Simulation summary

With rev-vdW-DF2, we obtain for Sn$_2$CdGeO$_4$ (Cm, #8) a mean bond length between the Cd site and its 2 nearest neighbours of 2.292 angstrom.